Simulation summary

r²SCAN predicts that an O atom (bonded to 1 In, 1 Ga and 1 Zn; 3.21 Å from the defect) at interstitial H (charge +1; as a hydroxyl; nearest metals Zn at 2.4 Å, In at 2.7 Å, In at 2.9 Å, Zn at 2.9 Å and In at 2.9 Å) in amorphous InGaZnO4 (remark: not checked against measurements; a learned potential made the glass; includes a lasting rearrangement of the glass; without the cell's charged background, about 0.2 eV higher per unit of positive charge; with the core hole its sign may differ) has an initial-state O 1s binding-energy shift (relative to its element's mean in the defect-free film) of -0.23 eV and an initial-state O 1s binding-energy shift (relative to the same atom without the defect) of -0.01 eV.